According to r2SCAN-D4/SMD//B3LYP-D4, H₃PO₄-mediated Si–O bond scission in the SiO₂ model cluster SiF₃-OSi(OH)₃ in water (4 additional explicit water molecules, 1 M etchant, associative mechanism) (remark: this method missed its lab check; the change with temperature is unreliable; the vibrations don't confirm a saddle) has a log10 of the per-bond transition state theory rate in s⁻¹ at 80 °C in 1 M etchant of 5.8 and a log10 of the per-bond transition state theory rate in s⁻¹ at 160 °C in 1 M etchant of 4.9.
According to HSE06 hybrid DFT, polar Pca2₁ ZrO₂ with cation-site fractions of 3.12% Ge and 3.12% Sn (fully relaxed, single Zr₃₀GeSnO₆₄ SQS) (remark: not checked against measurements) has a unit-cell edge length a of 5.296 Å, a cell length b of 5.045 Å and a lattice constant c of 5.078 Å.
According to PBEsol on r2SCAN geometries, vacancy-assisted Os migration in titanium disilicide (space group Cmcm) (replacing titanium, paired with a titanium vacancy, axes a < c < b, rich limits from the pure elements or spontaneous vacancy formation, competing compounds not considered) (remark: the same calculation in r2SCAN missed its lab check; an upper bound; diffusion in real samples may be far faster) has a Q with thermal equilibrium vacancies (Ti-rich limit) of 7.21 eV and a Q with thermal equilibrium vacancies (Si-rich limit) of 5.20 eV.
According to r2SCAN meta-GGA, an O atom (bonded to 1 In and 2 Ga; to 2 Ga without the defect; 3.26 Å from the defect) at an O vacancy holding one H (charge +1; as H on metal; the missing O was bonded to 1 In, 2 Ga and 1 Zn; nearest metals Ga at 1.8 Å, Zn at 2.2 Å, In at 2.4 Å, Ga at 3.1 Å and Zn at 3.5 Å) in amorphous In-Ga-Zn-O (In:Ga:Zn = 2:3:1) (remark: such values missed their lab check; a learned potential made the glass; includes a lasting rearrangement of the glass; the sign means little, as η is near 1) has a C_Q(¹⁷O) of 4.20 MHz and an electric field gradient asymmetry parameter of 0.98.
According to RPBE on rescaled r2SCAN geometries, I trapped at a vacancy of Co in CoSi (space group P213) (remark: not checked against measurements; the small cell strains the interstitial, raising its energy) has a log10 of the vacancy concentration per host atom required to trap 50% of the I at 100 °C of -43.8, a log10 of the vacancy concentration per host atom required to trap 50% of the I at 400 °C of -24.1 and a log10 of the vacancy concentration per host atom required to trap 50% of the I at 800 °C of -15.0.
According to HSE06-D3(BJ)//r2SCAN+rVV10, the reaction O-H* + O-Mg(C5H5)* → (O)2Mg* + CpH (later ligand exchange; following O-H* + MgCp2 → O-Mg(C5H5)* + CpH; the grafted Mg is bonded to two O and one OH of the surface) on hydroxylated HfO₂(1̄11) of the monoclinic phase, with 2.3 terminal and 2.3 bridging OH groups per nm² (A_cell = 1.31 nm²) (remark: not checked against measurements) has a reaction energy ΔE with the products at infinite separation of 2.70 eV, a ΔE to the adsorbed products (before desorption) of 1.37 eV and an energy change on desorption of the product molecule (adsorbed → gas) of 1.33 eV.
At the HISS level, the point defect P_{O} in monoclinic gallium oxide (at the O site with 4 Ga neighbors (average distance 2.01 Å), spin moment 0 μB in the +5 charge state and 1 μB in the +4 charge state) (remark: it has rearranged away from the named sites; the same atoms are lower as another defect; one charge is never the lowest (negative U); an unsure charge correction; the host also self-traps holes; such values missed their lab check) shows a vertical emission energy for radiative hole capture at charge state +4 of 0.93 eV.
At the HSE06 hybrid DFT level, La on Zr's site next to a vacancy of O in monoclinic ZrO2 (space group P21/c) (charge +2, spin 1/2, on the O site with 3 Zr at a mean 2.09 Å, about C1 symmetry, nucleus: Zr with 7 O at 2.04 to 2.25 Å, 2.21 Å from the atom with the most spin) (remark: the isotropic part lacks core polarization) shows an axial hyperfine parameter b of ⁹¹Zr (defined by A∥ = a + 2b) of 0.56 MHz.
According to GGA-PBEsol, a free-standing 1.19 nm thick (0001) film of cobalt (space group P6₃/mmc) (6 atomic layers thick, top surface covered by an ordered fluorine overlayer at 9.6 atoms nm⁻², T = 300 K, current ∥ [11̄00]) (remark: not checked against measurements; for the clean film: a lower magnetic state may have been missed) has a ballistic conductance relative to the clean film along the same crystal direction of 0.869.
According to DD-PBE0 on HSE06 geometries, Co on Si's site in 3C-SiC (space group F-43m) (3C polytype, charge -1, spin 2, about D2d symmetry, nucleus: Si with 4 C at 1.85 to 1.90 Å, 3.07 Å from the atom with the most spin, mean of 4 alike) has a Voronoi spin population of the atom of 0.024 electrons.
At the optB88-vdW//rev-vdW-DF2 level, the reaction Rh(MeCp)(chd)* → Rh(cyclo[CH2CHCHCHCHCH])(MeCp)* + H* on Rh(100) (chd: 1,3-cyclohexadiene) (remark: the same calculation in rev-vdW-DF2 missed its lab check; an adsorbed state has a lower form, perhaps behind a barrier; a lower path, on which other bonds change too, may exist) shows an activation barrier relative to the adsorbed reactant of 0.91 eV.
At the transition-state theory on PBEsol level, a Pb monomer on Pd(100) (remark: the same calculation in r2SCAN+rVV10 missed its lab check on barriers) shows a per-path rate constant for hopping in the lowest-barrier direction at 25 °C of 3.1 s⁻¹, a per-path rate constant for hopping in the lowest-barrier direction at 100 °C of 730 s⁻¹, a per-path rate constant for hopping in the lowest-barrier direction at 250 °C of 360000 s⁻¹ and a per-path rate constant for hopping in the lowest-barrier direction at 400 °C of 1.1e+07 s⁻¹.
According to r2SCAN meta-GGA, an H atom (neighbours Zn at 1.57 Å (which has 3 O), Zn at 1.88 Å (4 O); nearest O at 2.35 and 2.83 Å) at interstitial H (charge -1; as H on metal; nearest metals Zn at 1.6 Å, Zn at 1.9 Å, Zn at 2.7 Å, Ga at 2.9 Å and Zn at 3.3 Å) in amorphous In-Ga-Zn-O (In:Ga:Zn = 1:3:6) (remark: such values missed their lab check, which had only other elements; a learned potential made the glass; usually not the lowest form at this charge; includes a lasting rearrangement of the glass) has a quadrupolar coupling C_Q(²H) of 0.065 MHz and an electric field gradient asymmetry parameter of 0.32.
At the TASK on r2SCAN+rVV10 geometries level, an Al(001) top electrode / P4mm PbTiO₃(001) / SrO-terminated SrRuO₃(001) bottom electrode stack under short-circuit conditions (slab of 17 cation planes, TiO₂-terminated, cubic perovskite SrRuO₃ and fcc Al strained to fit the film, sharp single-domain model, P directed toward the bottom interface after spontaneous reversal of the starting upward P) (remark: not checked against measurements; an electrode reconstructed; carriers spilled into the film in r2SCAN+rVV10, so barriers and fields reflect a pinned band edge, not the interface) shows a through-thickness electric field in the film (positive along P, negative against it) of 0.1 MV/cm.
At the optB86b-vdW on r2SCAN geometries level, vacancy-assisted Sc migration in titanium carbide (space group Fm3̄m) (at a Ti lattice site with a paired Ti vacancy, rich limits bounded by the pure elements or by spontaneously forming vacancies, no competing compounds included) (remark: the same calculation in r2SCAN missed its lab check; an upper bound; a lower path may be missing; diffusion in real samples may be far faster) shows a Q with thermal equilibrium vacancies (Ti-rich limit) of 10.80 eV and a Q with thermal equilibrium vacancies (C-rich limit) of 9.94 eV.
According to rev-vdW-DF2, the reaction CH2CHCH2* → CH2CHCH* + H* on Si-terminated MnP-type RhSi(011) (axes b < a < c) precovered with 10.1 Si per nm² (1.58 nm² cell) (remark: the surface itself rearranges; the search may have missed a lower arrangement of the layer) has a length of the breaking C-H bond in the transition state of 2.01 Å, a ν‡ (magnitude of the imaginary frequency, fixed slab) of 797 cm⁻¹, a net adsorbate charge at the transition state from Bader analysis of -2.45 e and an E_ZPE(TS) − E_ZPE(IS) of -0.20 eV.
According to optB88-vdW on rev-vdW-DF2 geometries, an ordered monolayer of the carboxylic acid C5H10O2 (R-COOH → RCOO* + H*, R = butyl, H* on a surface anion) on uncoated MgO(100) substrate (remark: this kind of calculation missed its lab check) has a coverage Γ of lowest E per molecule (tested at 3.25, 3.79 and 4.55) of 4.55 molecules/nm².
At the PBEsol ΔSCF on r2SCAN geometries level, the Se_{S}–Hᵢ complex in molybdenite (molybdenum disulfide) (space group P6₃/mmc) (2H polytype, at the measured lattice, charge -1, atom: S with 1 H at 1.44 Å and 3 Mo at 2.43 to 2.73 Å, 1.4 Å from the defect) (remark: such values missed their lab check, which had only other elements) shows a S 2p core-level shift (CLS) referenced to the ideal bulk crystal of 0.01 eV.
At the r2SCAN molecular dynamics level, one impact of a neutral 25 eV Ar atom on initially bare TiN(100), after 5.6 exchanges per nm² of N for O (along the normal, targeting a point 0.1 Å from the highest Ti, on a line 0.10 Å from Ti 0.2 Å below the top and 1.94 Å from N at the top, slab at 0 K) (remark: one trajectory, not a mean) shows a maximum O recoil energy in the slab of 0.68 eV.
According to transition-state theory with Eckart tunneling on r2SCAN-D4//ωB97X-D3(BJ), the gas-phase insertion B(CH3)3 + GeH2 → CH3B(CH3)GeH2CH3 (remark: the same calculation in ωB97M-V missed its lab check on rates; overstated, as the saddle lies below the reactants; may be far slower at low pressure) has a log10(k∞/cm³ molecule⁻¹ s⁻¹) at 100 °C of -9.4, a log10(k∞/cm³ molecule⁻¹ s⁻¹) at 200 °C of -9.4, a log10(k∞/cm³ molecule⁻¹ s⁻¹) at 300 °C of -9.4 and a log10(k∞/cm³ molecule⁻¹ s⁻¹) at 400 °C of -9.6.
According to r2SCAN+rVV10 on rev-vdW-DF2 geometries, an ordered monolayer of the silanetriol C11H24O3Si (O-H* + R-Si(OH)3 → O-Si(OH)2R* + H2O, R = undec-10-enyl) on OH/NH-terminated β-Si₃N₄(0001) (6.0 and 6.0 nm⁻², respectively) (Γ = 4 molecules nm⁻², 2/cell) (remark: this kind of calculation missed its lab check; such changes were mostly too negative; the silanes aren't cross-linked) has a ΔWF upon coating (vacuum-level offset, band bending not included) of -1.21 eV.
At the harmonic transition-state theory on rev-vdW-DF2 level, the reaction HfCpCl* → HfCl* + (Cp)* on Hf/N-terminated HfN(100) (remark: this method missed its lab check on barriers; only an estimate, as no saddle converged) shows a log10(k1/s⁻¹), forward step, T = 200 °C of -7.1, a log10(k1/s⁻¹), forward step, T = 300 °C of -3.4, a log10(k1/s⁻¹), forward step, T = 400 °C of -0.8 and a log10 of the reverse rate constant in s⁻¹ at 300 °C, per site at unit coverages of 6.7.
According to GGA-PBEsol, the band of the antisymmetric C-H stretch of CH2 bonded to C and Zn (mixed with the antisymmetric C-H stretch of CH3 bonded to C; one mode per cell) at the reacting site after the step O-SiMe3* + ZnEt2 → O-ZnEt* + SiMe3Et (earlier: SiMe3(NMe2) binds at O-H and loses NMe2 as HNMe2) on hydroxylated α-Al2O3(0001), with 15.3 bridging OH per nm² (1.4 nm² cell) (remark: another conformer than in r2SCAN+rVV10; the product may have lower forms) has a mean internuclear distance r of the bonds taking part in the stretch of 1.106 Å.
According to r2SCAN+rVV10, ruthenium (101̄0) surface, bare before adsorption, with 4.4 × 10¹⁴ Cl atoms/cm² adsorbed (0.92 nm² slab cell) (remark: its electronic state is in doubt; r2SCAN+rVV10's magnetism here may be an artefact) has a mean QTAIM (Bader) atomic charge of added Cl bonded to 2 Ru of -0.46 e and a d(Cl-Ru), mean for added Cl bonded to 2 Ru of 2.383 Å.